Simulation summary

compound  theory  remark  shortest interatomic distance to H at the top of the lowest hopping barrier [Å]  height above the topmost atom of the clean surface at the saddle point of the lowest-barrier hop [Å]  Bader charge at the saddle point of the lowest-barrier hop [e]  magnitude of the Hirshfeld atomic spin population N↑ − N↓ of the adatom at the easiest hop's saddle point [Bohr magnetons]
single adsorbed Y atom on θ-TaN(0001) bearing a full NH layer at the next N positions  rev-vdW-DF2  an idealized termination  2.07  0.44  1.68  0.00